r²SCAN predicts that Zr8Co2C (C2/m) has a unscreened plasma energy of free electrons of 2.74 eV, a least unscreened plasma energy over polarisations of 1.79 eV, a lowest plasmon of 16.72 eV, a plasmonic quality −ε1/ε2 at 633 nm of 0.04, a sunlight absorbed by an opaque piece of 41 % and a daylight through a 10 nm film of 22 %. r²SCAN gives HfTiMn₂ (Fm-3m, No. 225) a unscreened plasma energy of free electrons of 5.75 eV, a lowest plasmon of 17.08 eV, a sunlight absorbed by an opaque piece of 42 %, a daylight through a 10 nm film of 41 % and a mean interband ε2 from 800 to 2500 nm of 19.